## NaSi$_2$N$_3$ [No. 36]
r2SCAN results
enthalpy of formation: -1.22 eV per atom